Simulation summary

DFT-LDA gives BiSbSTe2 (P2/m) a formation energy per atom of -0.26 eV atom⁻¹.
GGA-PBEsol predicts that the Hf-Zr-Ta compound HfZrTa4 (F-43m) has a formation energy per atom of 0.08 eV atom⁻¹.
HSE06 hybrid DFT gives Ca3STe2 (I4/mmm) a formation energy per atom of -1.93 eV atom⁻¹.
r2SCAN meta-GGA predicts that Sn2As2Te5 (Cm) has a formation energy per atom of -0.06 eV atom⁻¹.